{"formula": "Pt2AgIn", "sg": "#123", "xc": "r2SCAN", "elongation of the equilibrium morphology": 1.02, "degree of flatness of the equilibrium particle shape": 1, "surface area fraction of the dominant form on the equilibrium crystal shape [%]": 50, "area-averaged γ of the equilibrium crystal shape (ECS) [J m⁻²]": 1.318, "energy of formation for a particle 5 nanometres in size [eV per atom]": -0.192, "sphericity of the equilibrium crystal shape": 0.95}
{"formula": "Y4PtS2", "sg": "#63", "xc": "r2SCAN+rVV10", "calculated density [g/cm³]": 6.19, "energy relative to competing phases [meV atom⁻¹]": 16, "crystal binding energy relative to isolated atoms [eV per atom]": 5.97, "electronic DOS g(E_F) [per eV per atom]": 0.47}
{"formula": "spinel CdAl2O4", "xc": "r2SCAN+U, scaled to measurement", "r2SCAN+U-derived photon energy of Mn(II) emission [eV]": 2.47}
{"formula": "BaCaHf2O6", "sg": "#107", "xc": "r2SCAN", "net magnetization [μB/atom]": 0.00}
{"formula": "PtCu5Al2", "sg": "P-4m2", "xc": "r2SCAN", "average volume per atom [Å³/atom]": 12.6}
{"formula": "BaPbSi2O6", "sg": "#4", "xc": "DD-RSH-CAM with spin-orbit coupling", "theoretical bandgap difference (lowest direct − fundamental, DD-RSH-CAM) [eV]": 0.20}
{"formula": "Mo9Ni7P6", "sg": "#2", "xc": "r2SCAN", "bulk elastic modulus [GPa]": 260}
{"formula": "La2CuGe6", "sg": "#38", "case": "(1 1 3)-oriented surface", "xc": "r2SCAN", "E_surf [J m⁻²]": 0.77}